DFT results

| formula | symmetry | system | functional | remark | result |
|---|---|---|---|---|---|
| wurtzite BeO | P63mc | B on Be's site, charge -1, B relaxed off the site | PBEsol | - | minimum principal value of the onsite force-constant tensor Φii of the boron atom 22.4 eV/Å²; intermediate principal value of the onsite force-constant tensor Φii of the boron atom 26.0 eV/Å²; on-site IFC of B (stiffest axis) 29.1 eV/Å² |
| polar orthorhombic (Pca21) HfO2 with Ba on 3.12% of the cation sites and compensating vacancies on 1.56% of the O sites | - | (001) film at -3% biaxial strain, one quasi-random Hf31BaO63 cell, single domain, axis 1 the long one and 3 along the polarization as counted from fluorite | r2SCAN | not checked against measurements | elastic stiffness constant C11 469 GPa; elastic stiffness constant C22 385 GPa; elastic stiffness constant C33 421 GPa; elastic stiffness constant C23 153 GPa; elastic stiffness constant C13 144 GPa; elastic stiffness constant C12 205 GPa |
| H2O(a) + O(a) → 2 OH(a) step at the iridium (211) surface | - | - | rev-vdW-DF2 | this method missed its lab check | Ea relative to separately adsorbed reactants 0.33 eV |
| the gas-phase dissociative ionization e⁻ + RuCpCl(CO) → RuCl(CO) + Cp⁺ + 2 e⁻ | - | - | r²SCAN-D4//ωB97X-D3(BJ) | not checked against measurements; a ground state's spin is unsure | 0 K thermochemical limit for the reaction 12.22 eV |
| the reaction Al(Me-amd)(CH3)* → Al(CH3)* + Me-amd* on Al-terminated RuAl(100) | - | Me-amd: N,N'-dimethylacetamidinate | rev-vdW-DF2 | this method missed its lab check | activation energy from the adsorbed reactant 0.66 eV |
| reaction RuOF4(g) + 3 HCOOH(g) → Ru(s) + 3 CO2(g) + H2O(g) + 4 HF(g) | - | - | optB88-vdW//rev-vdW-DF2 | this method missed its lab check, putting depositions too far uphill | ZPE-uncorrected reaction energy (electronic energies only) -4.47 eV; free energy change of the reaction at 200 °C, 1 bar of each gas -7.03 eV; free energy change of the reaction at 300 °C, 1 bar of each gas -7.53 eV; free energy change of the reaction at 400 °C, 1 bar of each gas -8.03 eV |
| CHCHCO adsorbate on Rh(211) | - | - | rev-vdW-DF2 | this method missed its lab check | energy of formation from CH4(g), H2O(g) and H2(g) 2.95 eV |
| gas-phase ligand-exchange TS for TaF5 + SiH2Cl2 → TaClF4 + SiH2ClF | - | singlet path | ωB97X-D3(BJ) | - | breaking Ta–F bond length 2.09 angstrom; bond order (Mayer) of the Ta–F bond undergoing cleavage 0.43; breaking Si–Cl bond length 2.43 angstrom; bond order (Mayer) of the Si–Cl bond undergoing cleavage 0.56; length of the forming Ta–Cl bond 2.47 angstrom; MBO of the forming Ta–Cl bond 0.64 |
| In-Ga-Zn oxide (amorphous, 1:1:4 metal atomic ratio) | - | O atom (bonded to 1 Ga and 3 Zn; 2.71 Å from the defect) at interstitial H (charge -1; as a hydroxyl; nearest metals Zn at 2.5 Å, In at 2.5 Å, Zn at 2.6 Å, Zn at 2.6 Å and In at 2.7 Å) | HSE06 on r²SCAN geometries | such values missed their lab check; a learned potential made the glass; it may ionize in a larger cell; metals trap two of the electrons, and in HSE06 such forms are almost never as stable as charge +1; includes a lasting rearrangement of the glass | ¹⁷O quadrupolar coupling constant C_Q 2.18 MHz |
| cubic Ag | Fm-3m, #225 | freestanding [110]-oriented nanowire, 2.04 nm in diameter,, 55 atoms per repeat, 300 K, current along the wire | r2SCAN | not checked against measurements; the k-mesh may miscount a channel | ballistic conductance for a Fermi level shift of -0.2 eV 37.3 G₀; ballistic conductance for a Fermi level shift of -0.1 eV 38.4 G₀; ballistic conductance for a Fermi level shift of +0.1 eV 36.6 G₀; ballistic conductance for a Fermi level shift of +0.2 eV 35.8 G₀ |
| amorphous HfO2 with a surface OH density of 6.7 nm⁻² | - | O atom (bonded to C, and to Hf of the surface) of intact adsorbed tBuCOOH, coverage 0.84 per nm² | PBEsol ΔSCF on r²SCAN+rVV10 geometries | its lab check passed, but had no case like this; one small patch, and a learned potential made the glass; at best metastable, as a reacted form is lower | O 1s core-level binding energy (CLBE, from the surface's pre-adsorption vacuum level, aligned to one measured peak) 537.06 eV; XPS chemical shift of O 1s from the substrate component 2.55 eV |
| gas-phase reaction CoCp(CO)2 + HF → CoF(CO)2 + CpH | - | - | ωB97M-V//PBE0-D3(BJ) | not checked against measurements; unsure, as CCSD(T) disagrees; the products need a change of spin; the barrier from the reactants' complex may be much higher | one-step barrier height in enthalpy at 298 K with respect to the free reactants 136.4 kJ mol⁻¹; one-step Gibbs activation energy at 298 K and 1 bar with respect to the free reactants 176 kJ mol⁻¹; one-step Gibbs activation energy at 500 K and 1 bar with respect to the free reactants 205 kJ mol⁻¹; one-step Gibbs activation energy at 700 K and 1 bar with respect to the free reactants 234 kJ mol⁻¹ |
| gas-phase dissociative electron attachment e⁻ + InH2Et → InHEt⁻ + H | - | - | r²SCAN-D4//ωB97X-D3(BJ) | not checked against measurements | 0 K thermochemical limit for the reaction 1.65 eV |
| metal-insulator-metal stack (amorphous HfO2, TiN(001) electrodes, O excess of 5.2 atoms/nm²) | - | O atom (bonded to 3 Hf at 2.03 to 2.16 Å; 2.2 Å from the defect's centre; 4.1 Å into the amorphous HfO2 from the electrode's outer plane) at an O vacancy (4.2 Å into the amorphous HfO2 from the electrode's outer plane) in a stack | LAK ΔSCF on r²SCAN geometries | atoms' shifts narrowly missed their lab check; one small model of the interface; the stack has a lower, rebuilt form; includes a wider rearrangement of the stack; the oxide's binding energies are probably too high | O 1s core-electron binding energy (CEBE) from the Fermi level, with one-line calibration to experiment 530.58 eV |
| diamond cubic Si | Fd-3m | As on Si's site next to Pt on Si's site, charge -1, spin 1, about C3v symmetry, nucleus: Si with 4 Si at 2.36 Å, 5.93 Å from the atom with the most spin, mean of 6 alike | HSE06 | the ground state is unsure; sensitive to the k-mesh; the isotropic part lacks core polarization | isotropic ²⁹Si hyperfine parameter A_iso -20.3 MHz; anisotropic HF interaction constant b for ²⁹Si (defined by A∥ = a + 2b) -2.10 MHz |
| In-Ga-Zn oxide (amorphous, 1:4:1 metal atomic ratio) | - | O atom (bonded to 1 In and 2 Ga; to 1 In, 2 Ga and 1 Zn without the defect; 3.48 Å from the defect) at interstitial H (charge +1; as a hydroxyl; nearest metals In at 2.4 Å, Ga at 2.5 Å, Ga at 2.6 Å, Ga at 2.8 Å and Ga at 3.0 Å) | r2SCAN | not checked against measurements; a learned potential made the glass; without the cell's charged background, about 0.2 eV higher per unit of positive charge; with the core hole its sign may differ | O 1s XPS binding energy shift (initial-state approximation) referenced to the mean of all O sites in the defect-free film 0.38 eV; defect-induced initial-state shift in the O 1s binding energy of the same atom 0.10 eV |
| dissociative electron capture by gaseous CH3I to give CH2I + H⁻ | - | - | PBE0-D3(BJ)//ωB97X-D3(BJ) | not checked against measurements | 0 K thermochemical limit for the reaction 3.56 eV |
| polar orthorhombic (Pca21) ZrO2 with Sn on 25% of the cation sites | - | stress-free, one quasi-random Zr24Sn8O64 cell | PBEsol | not checked against measurements | calculated Eg (counting any defect levels) 3.20 eV |
| low-density amorphous structure of InGaZnO4 at 4.75 grams per cubic centimetre | - | Zn atom (bonded to 4 O; 3.60 Å from the defect) at an O vacancy (charge +2; the missing O was bonded to 1 In and 2 Ga; nearest metals Ga at 1.9 Å, Ga at 2.0 Å, In at 2.4 Å, Ga at 3.3 Å and Ga at 3.5 Å) | HSE06 on r²SCAN geometries | such values missed their lab check; a learned potential made the glass; the sign means little, as η is near 1 | ⁶⁷Zn quadrupole coupling constant (C_Q) -27.6 MHz |
| non-crystalline In-Ga oxide of metal composition In:Ga = 3:1 | - | O atom (bonded to 1 In and 2 Ga; 2.83 Å from the defect) at an O vacancy holding one H (charge +1; as H on metal; the missing O was bonded to 2 In and 2 Ga; nearest metals Ga at 2.0 Å, In at 2.1 Å, Ga at 2.3 Å, In at 2.7 Å and Ga at 3.3 Å) | HSE06 on r²SCAN geometries | such values missed their lab check; a learned potential made the glass | ¹⁷O quadrupolar coupling constant C_Q 5.02 MHz |
| cubic InP | F-43m, #216 | in tension along [211], other stresses relaxed | r2SCAN | - | strain energy at 1% tensile strain 0.8 meV atom⁻¹; strain energy at 2.5% tensile strain 4.6 meV atom⁻¹; strain energy at 5% tensile strain 18.2 meV atom⁻¹; strain energy at 7.5% tensile strain 40.1 meV atom⁻¹; strain energy at 10% tensile strain 69.7 meV atom⁻¹; strain energy at 12.5% tensile strain 105.8 meV atom⁻¹ |
| methyl-functionalized amorphous SiO2 (model of SiOCH) with 2.8 Si-CH3/nm² and 1.4 OH/nm² | - | reaction Ru(dmbd)(CO)3 → Ru(dmbd)(CO)2* + CO (Ru(dmbd)(CO)3 = tricarbonyl(2,3-dimethylbutadiene)ruthenium) at a full inhibitor layer of acetic acid (bound by AcOH + OH* → C2H3O2* + H2O; 0.7 per nm²), 1.45 nm² cell | optB88-vdW//r²SCAN+rVV10 | not checked against measurements; one patch of a glass that a learned potential made; the slab may have a lower form | ΔE_rxn (separated reactants → adsorbed products) 0.69 eV; overall energy change of reaction from isolated reactants to isolated products 1.01 eV |
| the gas-phase dissociative ionization e⁻ + Mg(vinyl)Cl → Mg(vinyl) + Cl⁺ + 2 e⁻ | - | - | CCSD(T)//ωB97X-D3(BJ) | not checked against measurements | 0 K thermochemical limit for the reaction 17.80 eV |
| hydroxylated β-Ga2O3(010), with 5.8 terminal OH and 5.8 bridging OH per nm² | - | reaction O-GaMe2* + O → O-GaMe(CH2)* + OH (hydrogen abstraction by a radical; following O-H* + GaMe3 → O-GaMe2* + CH4; the grafted Ga is bonded to one O and one OH of the surface), 1.37 nm² cell | transition-state theory on HSE06-D3(BJ)//r²SCAN+rVV10 | not checked against measurements; a spin crossing wasn't calculated | log10 of the gas-surface reaction rate in s⁻¹ per free site at a reactant gas pressure of 1 Torr and 300 °C 5.0; log10 of the gas-surface reaction rate in s⁻¹ per free site at a reactant gas pressure of 1 Torr and 400 °C 4.9; log10 of the rate constant in s⁻¹ from the adsorbed state at 100 °C 10.3; log10 of the rate constant in s⁻¹ from the adsorbed state at 200 °C 10.7; log10 of the rate constant in s⁻¹ from the adsorbed state at 300 °C 11.0; log10 of the rate constant in s⁻¹ from the adsorbed state at 400 °C 11.2 |
| Cu2O(100) with 5.6 bridging OH per nm² (a model of copper's native oxide) | - | reaction Mo(cht)(CO)3 → Mo(cht)(CO)2* + CO (Mo(cht)(CO)3 = tricarbonyl(cycloheptatriene)molybdenum), 1.43 nm² cell | r²SCAN+rVV10 | - | dTS(Mo–O) of the bond formed in the reaction 2.37 angstrom; dTS(Mo–C) of the bond cleaved in the reaction 2.70 angstrom; lower bound on the imaginary frequency along the reaction coordinate at the transition state 78 cm-1; zero-point energy of the transition state less that of the separated reactants -0.02 eV |
| tetragonal LaNi2Sn2 | I4/mmm, #139 | r2SCAN structure | r²SCAN + Boltzmann transport with a constant relaxation time | this method missed its lab check on Hall coefficients for a constant mean free path | initial slope dρ_H/dB of the ordinary Hall resistivity for B ∥ a at 295 K (negative if electron-like) 2.74 ×10⁻¹⁰ m³/C; ordinary Hall resistivity per unit field ρH/B at 295 K for weak B along c (negative for electron-like conduction) -0.908 ×10⁻¹⁰ m³/C; 295 K ordinary Hall coeff. (low field, avg. over directions, − for electrons, + for holes) 1.52 ×10⁻¹⁰ m³/C |
| amorphous In-Ga-Zn oxide (In:Ga:Zn = 3:2:1) | - | In atom (bonded to 5 O; 3.72 Å from the defect) at an O vacancy holding two H (charge 0; as two H on metals; the missing O was bonded to 2 In, 1 Ga and 1 Zn; nearest metals Zn at 1.9 Å, Ga at 2.1 Å, In at 2.5 Å, In at 3.1 Å and In at 3.6 Å) | r2SCAN | not checked against measurements; a learned potential made the glass; with the core hole its sign may differ | In 1s XPS binding energy shift (initial-state approximation) referenced to the mean of all In sites in the defect-free film 0.20 eV; defect-induced initial-state shift in the In 1s binding energy of the same atom 0.03 eV |
| Nb | Im-3m | free-standing 0.67 nm thick (111) film, 7 atomic layers | PBEsol on rescaled r²SCAN geometries | this method missed its lab check on elements' work functions | Φ 3.67 eV |
| product complex in the RuF4 + SiCl3F abstraction channel of the gas-phase RuF5 + SiCl3 reaction | - | quintet | ωB97X-D3(BJ) | - | r_Ru–F (bond cleaved in the reaction) 4.04 angstrom; Mayer bond order of the Ru–F bond broken in the reaction 0.00; Si-F internuclear distance for the bond formed in going from reactants to products 1.57 angstrom; Mayer bond order of the new Si–F bond made by the reaction 1.23 |
| loss of one Cl atom from adsorbed SiCl3CH3 to the Cu(111) surface, leaving SiCl2CH3* and Cl* | - | - | RPBE//rev-vdW-DF2 | - | saddle-point energy with respect to the gaseous reactant 1.69 eV |
| polar orthorhombic (Pca21) Hf0.5Zr0.5O2 with Si on 6.25% of the cation sites | - | clamped to the polar phase's (001) plane at -1% biaxial strain, in its own lowest orientation, one quasi-random Hf15Zr15Si2O64 cell | HSE06 on r²SCAN+rVV10 geometries | not checked against measurements; the monoclinic phase is strongly distorted | ΔE relative to the m-phase film 52.6 meV per formula unit |
| w-AlN:Er with Er at 50% of cation sites | - | stress-free, one quasi-random Al24Er24N48 cell, single domain | r²SCAN+rVV10 | not checked against measurements | elastic stiffness constant C11 219 GPa; elastic stiffness constant C12 133 GPa; elastic stiffness constant C13 121 GPa; elastic stiffness constant C33 175 GPa; elastic stiffness constant C44 80 GPa |